DFT results

We ran scalar-relativistic MP2 on a single gas-phase pair of neutral N and Cu atoms (lowest-energy electronic solution found, head-on encounter, energy as E_CM) (remark: not checked against measurements) and found that its distance of closest approach (at 1000 eV) is 0.3703 Å and its distance of closest approach (at 3000 eV) is 0.2289 Å.
We ran scalar-relativistic Hartree-Fock on a single gas-phase pair of neutral Br and Bi atoms (lowest-energy electronic solution found, head-on encounter, energy as E_CM) (remark: not checked against measurements; lacks spin-orbit coupling, which matters here) and found that its distance of closest approach (at 1 eV) is 2.128 Å, its distance of closest approach (at 3 eV) is 2.013 Å, its distance of closest approach (at 10 eV) is 1.802 Å, its distance of closest approach (at 30 eV) is 1.549 Å and its distance of closest approach (at 100 eV) is 1.239 Å.